DFT results

With optB86b-vdW on r²SCAN geometries, we obtain for solute W atoms in TiSi$_{2}$ (space group Cmcm, No. 63) (rich limits from the elemental reference phases or the onset of spontaneous vacancy formation, neglecting secondary compound phases) (remark: the same calculation in r2SCAN missed its lab check; this route is in doubt) a Ti-rich equilibrium activation enthalpy of diffusion via V_Ti, with its most stable site as the zero of energy of 8.71 eV and a Q (V_Ti mechanism, equilibrium, Si-rich, from the most stable site) of 6.11 eV.